{"formula": "exchange reaction TiH₂F₂(g) + AlH₃(g) → TiH₃F(g) + AlH₂F(g)", "xc": "ωB97M-V//ωB97X-D3(BJ)", "remark": "not checked against measurements", "ΔH_rxn at 298 K [kJ mol⁻¹]": 42.2, "ΔrG(100 °C, 1 bar) [kJ mol⁻¹]": 39.0, "ΔrG(200 °C, 1 bar) [kJ mol⁻¹]": 38.1, "ΔrG(300 °C, 1 bar) [kJ mol⁻¹]": 37.2, "ΔrG(400 °C, 1 bar) [kJ mol⁻¹]": 36.3}
{"formula": "exchange reaction TaH₂F₃(g) + SiH₄(g) → TaH₃F₂(g) + SiH₃F(g)", "xc": "r²SCAN-D4//ωB97X-D3(BJ)", "remark": "not checked against measurements", "ΔH_rxn at 298 K [kJ mol⁻¹]": 58.0}
{"formula": "gas-phase ligand exchange TaCp(CO)4 + AlH3 → TaH(CO)4 + AlH2Cp", "xc": "PBE0-D3(BJ)//ωB97X-D3(BJ)", "remark": "not checked against measurements", "ΔH_rxn at 298 K [kJ mol⁻¹]": 223.6}
{"formula": "gas-phase protolysis Rh(EtCp)(cod) + HCOOH → Rh(HCOO)(cod) + EtCpH", "case": "EtCpH: 1-ethylcyclopentadiene, cod: 1,5-cyclooctadiene", "xc": "ωB97M-V//ωB97X-D3(BJ)", "remark": "this method missed its lab check on transition metals' reaction enthalpies", "ΔH_rxn at 298 K [kJ mol⁻¹]": 71.5, "ΔrG(100 °C, 1 bar) [kJ mol⁻¹]": 63.5, "ΔrG(200 °C, 1 bar) [kJ mol⁻¹]": 61.1, "ΔrG(300 °C, 1 bar) [kJ mol⁻¹]": 58.8, "ΔrG(400 °C, 1 bar) [kJ mol⁻¹]": 56.6}
{"formula": "exchange reaction ZrCl₄(g) + Ga(CH₃)₃(g) → Zr(CH₃)Cl₃(g) + Ga(CH₃)₂Cl(g)", "xc": "PBE0-D3(BJ)//ωB97X-D3(BJ)", "remark": "not checked against measurements", "ΔH_rxn at 298 K [kJ mol⁻¹]": 34.0}
{"formula": "the gas-phase protolysis MoCl2F2 + HF → MoClF3 + HCl", "xc": "r²SCAN-D4//ωB97X-D3(BJ)", "remark": "the same calculation in ωB97M-V missed its lab check on transition metals' reaction enthalpies", "ΔH_rxn at 298 K [kJ mol⁻¹]": 11.3}
{"formula": "the gas-phase insertion SiH2I2 + GeH2 → GeH3SiHI2", "xc": "PW6B95-D3(BJ)//ωB97X-D3(BJ)", "ΔH_rxn at 298 K [kJ mol⁻¹]": -180.2}
{"formula": "gas-phase protolysis SiH(N(CH3)2)3 + HCl → SiHCl(N(CH3)2)2 + HN(CH3)2", "xc": "ωB97M-V//ωB97X-D3(BJ)", "ΔH_rxn at 298 K [kJ mol⁻¹]": -40.4, "ΔrG(100 °C, 1 bar) [kJ mol⁻¹]": -54.8, "ΔrG(200 °C, 1 bar) [kJ mol⁻¹]": -58.7, "ΔrG(300 °C, 1 bar) [kJ mol⁻¹]": -62.4, "ΔrG(400 °C, 1 bar) [kJ mol⁻¹]": -66.1}
{"formula": "gas-phase reaction SiCl(CH₃)₂(OCH₃) + CH₃OH → SiCl(CH₃)(OCH₃)₂ + CH₄", "xc": "PW6B95-D3(BJ)//ωB97X-D3(BJ)", "ΔH_rxn at 298 K [kJ mol⁻¹]": -115.6}
{"formula": "gas-phase reaction W(NH₂)₂Cl₄ + NH₃ → W(NH₂)₃Cl₃ + HCl", "xc": "r²SCAN-D4//ωB97X-D3(BJ)", "remark": "the same calculation in ωB97M-V missed its lab check on transition metals' reaction enthalpies", "ΔH_rxn at 298 K [kJ mol⁻¹]": 17.8}
{"formula": "gas-phase reaction SiCl₃F + HCl → SiCl₄ + HF", "xc": "ωB97M-V//ωB97X-D3(BJ)", "ΔH_rxn at 298 K [kJ mol⁻¹]": 53.4, "ΔrG(100 °C, 1 bar) [kJ mol⁻¹]": 58.4, "ΔrG(200 °C, 1 bar) [kJ mol⁻¹]": 59.7, "ΔrG(300 °C, 1 bar) [kJ mol⁻¹]": 61.0, "ΔrG(400 °C, 1 bar) [kJ mol⁻¹]": 62.2}
{"formula": "the gas-phase protolysis MoCp2Cl2 + HCOOH → Mo(HCOO)CpCl2 + CpH", "xc": "ωB97M-V//ωB97X-D3(BJ)", "remark": "this method missed its lab check on transition metals' reaction enthalpies", "ΔH_rxn at 298 K [kJ mol⁻¹]": 46.2, "ΔrG(100 °C, 1 bar) [kJ mol⁻¹]": 36.7, "ΔrG(200 °C, 1 bar) [kJ mol⁻¹]": 34.3, "ΔrG(300 °C, 1 bar) [kJ mol⁻¹]": 31.9, "ΔrG(400 °C, 1 bar) [kJ mol⁻¹]": 29.5}
{"formula": "the gas-phase protolysis WH(O)2Cl + H2 → WH2(O)2 + HCl", "xc": "PW6B95-D3(BJ)//ωB97X-D3(BJ)", "remark": "the same calculation in ωB97M-V missed its lab check on transition metals' reaction enthalpies", "ΔH_rxn at 298 K [kJ mol⁻¹]": 144.7}
{"formula": "the gas-phase protolysis Cu(hfac)(vtms) + CH3OH → Cu(CH3O)(vtms) + Hhfac", "case": "Hhfac: hexafluoroacetylacetone (enol), hfac: hexafluoroacetylacetonate, vtms: vinyltrimethylsilane, SiC5H12", "xc": "PBE0-D3(BJ)//ωB97X-D3(BJ)", "remark": "the same calculation in ωB97M-V missed its lab check on transition metals' reaction enthalpies", "ΔH_rxn at 298 K [kJ mol⁻¹]": 136.7}
{"formula": "bimolecular oxidative-addition reaction between Rh(CH₂CHCH₂)(CO)(g) and H₂S(g) producing RhH(CH₂CHCH₂)(SH)(CO)(g)", "xc": "CCSD(T)//ωB97X-D3(BJ)", "remark": "the same calculation in ωB97M-V missed its lab check on transition metals' reaction enthalpies", "ΔH_rxn at 298 K [kJ mol⁻¹]": -94.4}
{"formula": "the gas-phase ligand exchange TaHI4 + SiH4 → TaH2I3 + SiH3I", "xc": "CCSD(T)//ωB97X-D3(BJ)", "remark": "not checked against measurements", "ΔH_rxn at 298 K [kJ mol⁻¹]": 64.6}
{"formula": "the gas-phase oxidative addition Rh(C2H4)2(acac) + CH3CH2I → Rh(C2H4)2(C2H5)(acac)I", "case": "acac: acetylacetonate", "xc": "r²SCAN-D4//ωB97X-D3(BJ)", "remark": "the same calculation in ωB97M-V missed its lab check on transition metals' reaction enthalpies", "ΔH_rxn at 298 K [kJ mol⁻¹]": -16.1}
{"formula": "gas-phase activation of PH₃ by Rh(acac)(CO) to give the oxidative-addition product RhH(acac)(PH₂)(CO)", "case": "acac: acetylacetonate", "xc": "ωB97M-V//ωB97X-D3(BJ)", "remark": "this method missed its lab check on transition metals' reaction enthalpies; the bond is only partly broken in the product", "ΔH_rxn at 298 K [kJ mol⁻¹]": -119.8, "ΔrG(100 °C, 1 bar) [kJ mol⁻¹]": -63.2, "ΔrG(200 °C, 1 bar) [kJ mol⁻¹]": -47.8, "ΔrG(300 °C, 1 bar) [kJ mol⁻¹]": -32.5, "ΔrG(400 °C, 1 bar) [kJ mol⁻¹]": -17.4}